At the ωB97M-V/SMD//B3LYP-D4 with no outer waters level, [Sn(C2H4NO2)(OH)5]2- in aqueous media (octahedral, singlet, ligand bound by 1 amine N; ligand, in any protonation state: glycinate) shows a Wiberg bond order between tin and the ligand's amine nitrogen of 0.32, a smallest Wiberg bond order among the Sn–OH bonds of 0.51 and a maximum tin–hydroxide bond order (Wiberg) of 0.54.

At the PBEsol on HSE06 geometries level, the (Be_B–Be_B) defect complex in hexagonal boron nitride (at the measured lattice, charge +1, spin 3/2, about C1 symmetry, nucleus: Be with 4 N at 1.62 to 1.95 Å, part of the defect, 1.62 Å from the atom with the most spin) shows an isotropic hyperfine coupling constant for ⁹Be of 2.45 MHz, a dipolar hyperfine coupling constant T of ⁹Be (A∥ = a_iso + 2T) of 0.25 MHz, a ⁹Be nuclear quadrupolar coupling constant CQ of 0.86 MHz and a spin density integrated over the atom's Voronoi cell of 0.013 electrons.

At the transition-state theory on HSE06-D3(BJ)//r2SCAN+rVV10 with a ωB97M-V cluster correction level, the reaction O-H* + AlMe3 → O-AlMe2* + CH4 (first ligand exchange) on 4H-SiC(0001) with 1 ML OH (one per top Si) (cell area 0.98 nm²) (remark: r2SCAN+rVV10 missed its lab check on barriers; a lower path may exist; on the hexagonally stacked one of this polytype's two terraces) shows a log10 of the first-order rate constant in s⁻¹ for barrier crossing from the adsorbed state at 300 °C of 7.6 and a log10 of the first-order rate constant in s⁻¹ for barrier crossing from the adsorbed state at 400 °C of 8.3.

According to r2SCAN, a Ga atom (bonded to 5 O; 3.79 Å from the defect) at interstitial H (charge +1; as a hydroxyl; nearest metals Ga at 2.4 Å, Zn at 2.6 Å, Ga at 2.6 Å, Zn at 3.1 Å and Ga at 3.1 Å) in Ga-Zn-O in the amorphous phase (Ga:Zn at. ratio 5:1) (remark: such values missed their lab check; a learned potential made the glass; includes a lasting rearrangement of the glass) has a ⁷¹Ga quadrupolar coupling constant C_Q of 7.1 MHz and an asymmetry ηQ of the quadrupole coupling tensor of 0.04.

At the r2SCAN+rVV10 level, a freestanding (112)-oriented tetragonal HfO2 (P42/nmc) thin film with a thickness of 8 cation layers (planes indexed using lattice constants 3.6, 3.6, 5.2 Å, after adsorption of 3 HCl on each face of the 36 Å² cell) (remark: the same calculation in HSE06 missed its lab check; it may have no barrier to the lower form; sensitive to the arrangement of H; only metastable; the k-mesh can miss a band edge) shows a depth of the bulk valence band maximum below the higher of the two surface vacuum levels of 8.99 eV and a bulk-referenced IP of the surface with the lower vacuum energy of 8.83 eV.

At the rev-vdW-DF2 level, O3* → O2* + O* on Ru(0001) already carrying 2.9 × 10¹⁴ C2H5/cm² (supercell area of 1.02 nm²) (remark: this method missed its lab check on clean surfaces' barriers; the layer rearranges into a higher form than its reference, and a lower one may exist; the search may have missed a lower arrangement of the layer; no saddle, as the path falls straight to the products; a reactant or product has no intact minimum) shows an apparent barrier along the proposed path, referenced to the gas-phase reactant of -3.09 eV.

According to rev-vdW-DF2, the band of the Si-O stretch of O bonded to Hf and Si (mixed with the Hf-O stretch of O bonded to Hf and Si; motion of the slab's own bonds; one mode per cell) at the reacting site after the step O-HfCl3* + HCOOH → O-HfCl2(O2CH)* + HCl (earlier: HfCl4 binds at O-H and loses Cl as HCl) on α-cristobalite SiO2(101) with 4.9 single silanols per nm² (1.6 nm² cell) (remark: the product may have lower forms) has a mean bond length ⟨r⟩ of the stretching bonds of 1.629 angstrom.

At the HSE06 level, the La_Hf defect in HZO (space group #7) (N↑ − N↓ equivalent to 3 μB at q = +2 and 2 μB at q = +1) (remark: the same atoms are lower as another defect; the spin is unsure) shows a generalised configuration coordinate offset ΔQ between the +2 and +1 charge states of 3.02 amu^½ Å and a maximum displacement of any atom between the q = +2 and q = +1 geometries of 0.15 angstrom.

At the PBEsol on HSE06 geometries level, B on Ga's site next to In on Ga's site in wurtzite GaN (space group P63mc) (charge +1, spin 1/2, about C1 symmetry, nucleus: Ga with 4 N at 1.91 to 1.93 Å, 1.93 Å from the atom with the most spin) (remark: the isotropic part lacks core polarization) shows a gallium-69 contact hyperfine constant of -76.8 MHz and an axial hyperfine coupling constant b of ⁶⁹Ga (with A∥ = a + 2b) of -1.59 MHz.

According to r2SCAN on PBEsol geometries, Ir50Ti50 in amorphous form (structure obtained by quenching the liquid) (remark: a learned potential made the glass) has an approximate Ir contribution to the projected density of states at the Fermi level of 40 % and an approximate Ti contribution to the projected density of states at the Fermi level of 60 %.

At the r2SCAN-D4/SMD//B3LYP-D4 with 12 explicit outer waters level, the association equilibrium [Ce(C2O4)2(H2O)4]⁻ + C2O4²⁻ ⇌ [Ce(C2O4)3(H2O)2]³⁻ + 2 H2O in water (ligand, in any protonation state: oxalate) (remark: the same calculation in ωB97M-V/SMD missed its lab check; the method's mean absolute error on like measurements is 2.9 log units; Ce's f orbital was held fixed, which can move it by several kJ/mol) shows a common logarithm of the equilibrium binding constant at 25 °C of 4.2.

At the r2SCAN level, an O atom (bonded to 1 In, 1 Ga and 2 Zn; 3.21 Å from the defect) at an O vacancy holding one H (charge -1; as H on metal; the missing O was bonded to 1 In, 1 Ga and 2 Zn; nearest metals Ga at 2.0 Å, Zn at 2.1 Å, Zn at 2.1 Å, In at 2.5 Å and Ga at 3.3 Å) in amorphous oxide with a metal composition of In:Ga:Zn = 3:1:2 (remark: such values missed their lab check; a learned potential made the glass; it may ionize in a larger cell; metals trap two of the electrons, and in HSE06 such forms are almost never as stable as charge +1) shows a ¹⁷O quadrupolar coupling constant C_Q of -2.49 MHz and an asymmetry ηQ of the quadrupole coupling tensor of 0.28.